With DFT-r2SCAN, we obtain for Ni2Pt9Au intermetallic [P4/mmm, no. 123] a mean Bader basin volume (Ni) of 9.8 Å³, a mean Bader basin volume (Pt) of 15.8 Å³ and a mean Bader basin volume (Au) of 15.5 Å³. With r2SCAN shifted to the HSE06 gap, we obtain for LiAgTcF6 [P-31c] a refractive index at long wavelengths of 1.62, an electronic permittivity of 2.64, a refractive index at 589 nm of 1.65, a birefringence at long wavelengths of 0.000, a birefringence at 589 nm of 0.005 and a Abbe number of 28.